DFT results

## intermetallic SrMg$_{2}$AuGa (space group I4mm, No. 107)
OFR2 results
density of electronic states g(E) within roughly 0.4 eV on either side of the Fermi level: 0.583 states/eV per atom

## Rh5GaS8 (space group F222)
DFT-PBEsol results
density of electronic states g(E) within roughly 0.4 eV on either side of the Fermi level: 0.550 states/eV per atom

## intermetallic La$_{2}$Ga$_{2}$Sn (space group P4/mbm, No. 127), neutral Ga vacancy, 30-atom host supercell
DFT-HSE06 results
density of electronic states g(E) within roughly 0.4 eV on either side of the Fermi level: 0.479 states/eV per atom

## indium aluminum arsenide InAlAs$_{2}$ (space group Amm2, No. 38)
DFT-HSE06 results
density of electronic states g(E) within roughly 0.4 eV on either side of the Fermi level: 0.284 states/eV per atom